Relaxed structures from a DFT study of acetylacetone (enol) adsorbed on α-cristobalite SiO2(101) with 4.9 Cl per nm²

They can include metastable forms and reference structures, such as a clean host or a free molecule. Learned potentials proposed many of the starting structures, and made any amorphous part.

A slab (C5Cl8H16O58Si32), relaxed in r2SCAN+rVV10 with the first 40 atoms held:
119
Lattice="12.8567 0 0 -2.0524 12.6918 0 0 0 30" pbc="T T F"
H 7.08 2.814 5
H 3.353 5.987 5
H -0.375 9.16 5
H 8.755 12.333 5
H 1.73 0.184 5.474
H 10.859 3.357 5.474
H 7.132 6.53 5.474
H 3.405 9.703 5.474
O 5.86 1.102 6.332
O 2.133 4.275 6.332
O 11.262 7.448 6.332
O 7.535 10.621 6.332
Si 6.589 2.542 6.355
Si 2.862 5.715 6.355
Si -0.866 8.888 6.355
Si 8.264 12.061 6.355
Si 2.254 0.294 6.843
O 9.267 0.518 6.773
Si 11.383 3.467 6.843
O 5.539 3.691 6.773
Si 7.656 6.64 6.843
O 1.812 6.864 6.773
Si 3.929 9.813 6.843
O 10.941 10.037 6.773
O 0 2.816 6.898
O 9.129 5.989 6.898
O 5.402 9.162 6.898
O 1.675 12.335 6.898
Si 5.232 0.017 7.345
O 2.383 1.84 7.29
Si 1.505 3.19 7.345
O 11.512 5.013 7.29
Si 10.634 6.363 7.345
O 7.785 8.186 7.29
Si 6.907 9.536 7.345
O 4.058 11.358 7.29
O 7.806 2.577 7.414
O 4.078 5.75 7.414
O 0.351 8.923 7.414
O 9.48 12.096 7.414
Si 9.104 1.718 7.841
Si 5.375 4.892 7.844
Si 1.65 8.064 7.844
Si 10.778 11.238 7.841
O 10.407 2.674 7.867
O 6.681 5.845 7.865
O 2.952 9.022 7.865
O -0.775 12.193 7.866
O 5.256 0.639 8.837
O 1.537 3.817 8.835
O 10.665 6.987 8.837
O 6.947 10.183 8.829
O 8.903 1.109 9.32
O 5.172 4.296 9.328
O 1.464 7.456 9.325
O 10.579 10.628 9.32
Si 1.054 3.543 10.349
O 5.75 8.414 10.291
Si 6.449 9.87 10.332
Si 4.767 0.371 10.351
O 0.336 2.097 10.385
O 9.475 5.261 10.392
Si 10.186 6.71 10.352
O 1.991 11.621 10.396
O 11.055 0.602 10.774
Si 9.574 1.246 10.782
O 3.724 1.516 10.795
O 7.327 3.784 10.768
Si 5.845 4.43 10.791
O -0.007 4.677 10.787
O 3.608 6.966 10.81
Si 2.126 7.604 10.794
O 9.13 7.845 10.799
O -0.137 10.116 10.79
Si -1.611 10.775 10.784
O 5.388 10.991 10.81
O 9.708 2.795 11.216
O 5.986 5.977 11.233
O 2.258 9.157 11.212
O -1.462 12.327 11.202
Si 12.536 0.957 11.311
Si 8.806 4.124 11.313
Si 5.104 7.322 11.292
Si 1.344 10.474 11.324
O 6.035 0.426 11.352
O 2.309 3.617 11.358
O 11.44 6.785 11.363
O 7.692 9.928 11.363
O 8.637 0.451 11.822
Si 3.577 2.747 11.841
O 4.93 3.619 11.835
Si -0.147 5.904 11.831
O 1.179 6.813 11.825
Si 8.979 9.078 11.833
O 10.294 10.007 11.831
Si 5.25 12.242 11.827
Cl 12.446 1.569 13.237
Cl 8.71 4.74 13.241
Cl 5.143 8.106 13.155
Cl 1.259 11.087 13.251
Cl 3.28 2.024 13.702
Cl -0.441 5.225 13.705
Cl 8.731 8.418 13.725
Cl 4.962 11.624 13.728
O 3.332 5.471 13.866
H 2.335 6.66 14.008
H 5.438 4.16 14.313
O 1.985 7.48 14.501
C 3.979 5.595 14.933
C 5.137 4.684 15.217
H 5.978 5.247 15.626
C 2.683 7.535 15.613
C 3.658 6.609 15.888
H 4.844 3.944 15.967
H 2.559 9.615 15.958
C 2.346 8.684 16.49
H 1.276 8.681 16.708
H 4.23 6.691 16.801
H 2.911 8.66 17.419

A slab (C5Cl8H16O58Si32), relaxed in r2SCAN+rVV10 with the first 40 atoms held:
119
Lattice="12.8567 0 0 -2.0524 12.6918 0 0 0 30" pbc="T T F"
H 7.08 2.814 5
H 3.353 5.987 5
H -0.375 9.16 5
H 8.755 12.333 5
H 1.73 0.184 5.474
H 10.859 3.357 5.474
H 7.132 6.53 5.474
H 3.405 9.703 5.474
O 5.86 1.102 6.332
O 2.133 4.275 6.332
O 11.262 7.448 6.332
O 7.535 10.621 6.332
Si 6.589 2.542 6.355
Si 2.862 5.715 6.355
Si -0.866 8.888 6.355
Si 8.264 12.061 6.355
Si 2.254 0.294 6.843
O 9.267 0.518 6.773
Si 11.383 3.467 6.843
O 5.539 3.691 6.773
Si 7.656 6.64 6.843
O 1.812 6.864 6.773
Si 3.929 9.813 6.843
O 10.941 10.037 6.773
O 0 2.816 6.898
O 9.129 5.989 6.898
O 5.402 9.162 6.898
O 1.675 12.335 6.898
Si 5.232 0.017 7.345
O 2.383 1.84 7.29
Si 1.505 3.19 7.345
O 11.512 5.013 7.29
Si 10.634 6.363 7.345
O 7.785 8.186 7.29
Si 6.907 9.536 7.345
O 4.058 11.358 7.29
O 7.806 2.577 7.414
O 4.078 5.75 7.414
O 0.351 8.923 7.414
O 9.48 12.096 7.414
Si 9.105 1.718 7.844
Si 5.376 4.892 7.841
Si 1.649 8.065 7.841
Si 10.778 11.238 7.844
O 10.407 2.675 7.865
O 6.679 5.847 7.866
O 2.952 9.02 7.866
O -0.773 12.191 7.865
O 5.264 0.642 8.837
O 1.543 3.835 8.83
O 10.659 6.985 8.837
O 6.94 10.162 8.835
O 8.918 1.109 9.325
O 5.177 4.281 9.32
O 1.448 7.455 9.319
O 10.575 10.643 9.328
O 0.353 2.061 10.296
Si 1.049 3.519 10.334
Si 6.459 9.886 10.349
Si 4.787 0.361 10.352
O 9.45 5.268 10.393
Si 10.17 6.712 10.351
O 5.742 8.44 10.385
O 2.029 11.602 10.387
O 11.063 0.618 10.806
Si 9.581 1.254 10.794
O 3.729 1.492 10.804
O 7.319 3.768 10.788
Si 5.845 4.426 10.784
O -0.014 4.638 10.812
O 3.602 6.946 10.771
Si 2.12 7.589 10.782
O 9.121 7.852 10.795
O -0.123 10.132 10.764
Si -1.608 10.771 10.791
O 5.397 11.018 10.79
O 9.713 2.807 11.213
O 5.992 5.978 11.204
O 2.254 9.137 11.219
O -1.472 12.316 11.241
Si 12.558 0.971 11.295
Si 8.8 4.125 11.323
Si 5.082 7.3 11.31
Si 1.356 10.469 11.31
O 6.043 0.437 11.361
O 2.293 3.579 11.362
O 11.438 6.768 11.351
O 7.716 9.959 11.356
O 8.638 0.462 11.827
Si 3.579 2.728 11.835
O 4.894 3.655 11.83
Si -0.152 5.892 11.826
O 1.184 6.792 11.82
Si 8.98 9.085 11.84
O 10.339 9.948 11.83
Si 5.258 12.247 11.832
Cl -0.267 1.755 13.158
Cl 8.716 4.74 13.249
Cl 4.989 7.914 13.236
Cl 1.26 11.092 13.236
Cl 3.329 2.072 13.727
Cl -0.44 5.278 13.729
Cl 8.681 8.363 13.701
Cl 4.96 11.567 13.706
O 8.769 11.785 13.846
H 9.81 0.28 14.012
H 10.86 10.445 14.284
O 9.461 1.088 14.524
C 9.416 11.894 14.914
C 10.588 10.995 15.18
H -1.418 11.582 15.532
C 10.163 1.121 15.636
C 11.143 0.195 15.889
H 9.978 3.19 16.014
H 10.335 10.282 15.969
C 9.817 2.246 16.541
H 11.717 0.263 16.802
H 8.757 2.202 16.797
H 10.415 2.228 17.448

A slab (C5Cl8H16O58Si32), relaxed in r2SCAN+rVV10 with the first 40 atoms held:
119
Lattice="12.8567 0 0 -2.0524 12.6918 0 0 0 30" pbc="T T F"
H 7.08 2.814 5
H 3.353 5.987 5
H -0.375 9.16 5
H 8.755 12.333 5
H 1.73 0.184 5.474
H 10.859 3.357 5.474
H 7.132 6.53 5.474
H 3.405 9.703 5.474
O 5.86 1.102 6.332
O 2.133 4.275 6.332
O 11.262 7.448 6.332
O 7.535 10.621 6.332
Si 6.589 2.542 6.355
Si 2.862 5.715 6.355
Si -0.866 8.888 6.355
Si 8.264 12.061 6.355
Si 2.254 0.294 6.843
O 9.267 0.518 6.773
Si 11.383 3.467 6.843
O 5.539 3.691 6.773
Si 7.656 6.64 6.843
O 1.812 6.864 6.773
Si 3.929 9.813 6.843
O 10.941 10.037 6.773
O 0 2.816 6.898
O 9.129 5.989 6.898
O 5.402 9.162 6.898
O 1.675 12.335 6.898
Si 5.232 0.017 7.345
O 2.383 1.84 7.29
Si 1.505 3.19 7.345
O 11.512 5.013 7.29
Si 10.634 6.363 7.345
O 7.785 8.186 7.29
Si 6.907 9.536 7.345
O 4.058 11.358 7.29
O 7.806 2.577 7.414
O 4.078 5.75 7.414
O 0.351 8.923 7.414
O 9.48 12.096 7.414
Si 9.105 1.718 7.844
Si 5.376 4.891 7.842
Si 1.649 8.064 7.841
Si 10.777 11.238 7.844
O 10.407 2.676 7.865
O 6.679 5.847 7.866
O 2.952 9.02 7.866
O -0.774 12.191 7.866
O 5.259 0.637 8.838
O 1.546 3.839 8.828
O 10.661 6.985 8.838
O 6.936 10.163 8.835
O 8.919 1.113 9.325
O 5.176 4.282 9.32
O 1.446 7.457 9.321
O 10.573 10.64 9.328
O 0.334 2.084 10.293
Si 1.044 3.535 10.331
Si 6.441 9.889 10.346
Si 4.773 0.367 10.352
O 9.439 5.278 10.393
Si 10.167 6.718 10.35
O 5.727 8.442 10.376
O 1.997 11.616 10.395
O 11.057 0.622 10.816
Si 9.573 1.259 10.798
O 3.722 1.509 10.793
O 7.312 3.773 10.795
Si 5.839 4.432 10.786
O -0.015 4.661 10.801
O 3.591 6.95 10.781
Si 2.113 7.598 10.785
O 9.132 7.875 10.787
O -0.144 10.125 10.789
Si -1.619 10.786 10.794
O 5.376 11.019 10.784
O 9.704 2.812 11.216
O 5.987 5.985 11.2
O 2.247 9.15 11.213
O -1.465 12.337 11.217
Si 12.553 0.985 11.288
Si 8.794 4.133 11.328
Si 5.075 7.305 11.31
Si 1.34 10.474 11.319
O 6.025 0.437 11.365
O 2.282 3.588 11.366
O 11.427 6.775 11.36
O 7.692 9.961 11.362
O 8.629 0.451 11.814
Si 3.571 2.738 11.834
O 4.884 3.668 11.832
Si -0.157 5.902 11.829
O 1.172 6.811 11.827
Si 8.97 9.1 11.834
O 10.299 10.01 11.847
Si 5.243 12.247 11.83
Cl -0.267 1.739 13.163
Cl 8.715 4.769 13.245
Cl 4.995 7.923 13.234
Cl 1.254 11.087 13.249
Cl 3.323 2.071 13.722
Cl -0.439 5.268 13.725
Cl 8.68 8.382 13.698
Cl 4.953 11.567 13.704
H 9.885 0.078 14.001
O 8.518 11.997 14.059
O 9.272 1.361 14.485
H 10.96 11.242 14.623
C 9.176 12.231 15.175
C 9.919 1.545 15.543
C 10.269 11.271 15.469
H 9.861 10.264 15.576
H 10.224 3.61 15.891
C 10.922 0.622 15.965
C 9.66 2.788 16.343
H 8.604 3.047 16.286
H 10.808 11.546 16.372
H 11.479 0.795 16.874
H 9.975 2.687 17.38

A slab (C5Cl8H16O58Si32), relaxed in r2SCAN+rVV10 with the first 40 atoms held:
119
Lattice="12.8567 0 0 -2.0524 12.6918 0 0 0 30" pbc="T T F"
H 7.08 2.814 5
H 3.353 5.987 5
H -0.375 9.16 5
H 8.755 12.333 5
H 1.73 0.184 5.474
H 10.859 3.357 5.474
H 7.132 6.53 5.474
H 3.405 9.703 5.474
O 5.86 1.102 6.332
O 2.133 4.275 6.332
O 11.262 7.448 6.332
O 7.535 10.621 6.332
Si 6.589 2.542 6.355
Si 2.862 5.715 6.355
Si -0.866 8.888 6.355
Si 8.264 12.061 6.355
Si 2.254 0.294 6.843
O 9.267 0.518 6.773
Si 11.383 3.467 6.843
O 5.539 3.691 6.773
Si 7.656 6.64 6.843
O 1.812 6.864 6.773
Si 3.929 9.813 6.843
O 10.941 10.037 6.773
O 0 2.816 6.898
O 9.129 5.989 6.898
O 5.402 9.162 6.898
O 1.675 12.335 6.898
Si 5.232 0.017 7.345
O 2.383 1.84 7.29
Si 1.505 3.19 7.345
O 11.512 5.013 7.29
Si 10.634 6.363 7.345
O 7.785 8.186 7.29
Si 6.907 9.536 7.345
O 4.058 11.358 7.29
O 7.806 2.577 7.414
O 4.078 5.75 7.414
O 0.351 8.923 7.414
O 9.48 12.096 7.414
Si 9.105 1.718 7.844
Si 5.376 4.891 7.842
Si 1.649 8.064 7.841
Si 10.777 11.238 7.844
O 10.407 2.676 7.865
O 6.679 5.847 7.866
O 2.952 9.02 7.866
O -0.774 12.191 7.866
O 5.26 0.638 8.838
O 1.547 3.84 8.828
O 10.661 6.984 8.838
O 6.936 10.164 8.835
O 8.919 1.112 9.324
O 5.176 4.282 9.32
O 1.445 7.457 9.32
O 10.574 10.641 9.329
O 0.344 2.075 10.286
Si 1.048 3.529 10.33
Si 6.445 9.884 10.346
Si 4.778 0.361 10.352
O 9.448 5.271 10.395
Si 10.172 6.713 10.351
O 5.738 8.434 10.373
O 2.007 11.607 10.391
O 11.061 0.62 10.81
Si 9.576 1.254 10.797
O 3.724 1.498 10.8
O 7.316 3.771 10.789
Si 5.842 4.427 10.785
O -0.014 4.649 10.807
O 3.596 6.949 10.774
Si 2.116 7.593 10.783
O 9.133 7.866 10.791
O -0.14 10.125 10.785
Si -1.616 10.782 10.795
O 5.376 11.008 10.789
O 9.704 2.805 11.22
O 5.988 5.978 11.206
O 2.247 9.143 11.218
O -1.465 12.331 11.226
Si 12.557 0.982 11.285
Si 8.797 4.128 11.328
Si 5.079 7.301 11.308
Si 1.344 10.47 11.317
O 6.032 0.432 11.363
O 2.288 3.582 11.363
O 11.435 6.772 11.356
O 7.699 9.958 11.358
O 8.636 0.439 11.812
Si 3.575 2.731 11.834
O 4.89 3.657 11.83
Si -0.153 5.896 11.829
O 1.18 6.799 11.825
Si 8.973 9.094 11.834
O 10.307 9.997 11.846
Si 5.247 12.241 11.831
Cl -0.264 1.751 13.154
Cl 8.712 4.759 13.247
Cl 4.992 7.926 13.23
Cl 1.257 11.091 13.245
Cl 3.324 2.072 13.725
Cl -0.438 5.272 13.728
Cl 8.675 8.376 13.698
Cl 4.956 11.567 13.707
H 9.93 0.031 13.984
O 8.579 11.963 14.017
O 9.3 1.291 14.501
H -1.785 11.3 14.538
C 9.249 12.188 15.127
H 10.007 10.229 15.429
C 10.374 11.255 15.38
C 9.956 1.466 15.554
C 10.98 0.554 15.946
H 10.245 3.526 15.941
H 8.63 2.943 16.33
H 10.9 11.503 16.299
C 9.689 2.691 16.378
H 11.548 0.721 16.85
H 10.008 2.573 17.412
